Simulation summary

- Ca3PtZn2 [Pnma, #62], neutral Pt-site vacancy (V_{Pt}): DFT-r2SCAN change of the net moment by a vacancy 0.00 μB
- SmTh3N4 [Pm-3m, #221]: DFT-r2SCAN volume 17.0 Å³/atom
- cubic quadruple perovskite BiMn7O12: DFT-r2SCAN shear modulus 72 GPa, Young's modulus 194 GPa
- NiAs-type cobalt arsenide, (10-10) surface: DFT-r2SCAN work function 5.09 eV
- hafnium tritelluride (HfTe3) [P2_1/m, #11]: r²SCAN+D4 net magnetic moment 0.00 μB/atom
- sodium metasilicate (Na2SiO3) [Cmc2_1, #36], neutral O-site vacancy (V_{O}), O-rich: HSEsol formation energy 5.88 eV
- MgV3O6 [P1, #1]: r²SCAN+U formation energy -2.54 eV/atom
- Ti5Zn2Al [I4/mmm, #139], (114) surface: DFT-r2SCAN work function 4.38 eV
- InGa3O6 [P-1, #2]: DFT-HSE06 formation energy -1.87 eV/atom
- Cs2Ge2S5 [C2/c]: r²SCAN+rVV10 bulk modulus 16 GPa
- ScZrOs2 [Fm-3m, #225]: DFT-r2SCAN formation energy -0.55 eV/atom
- Nb3Co4B7 [Cmcm, #63]: DFT-r2SCAN (remark: the magnetic order is undecided) net magnetic moment 0.09 μB/atom